* Rb6ThF12 (R-3): HSE06 calculated energy band gap 0.00 eV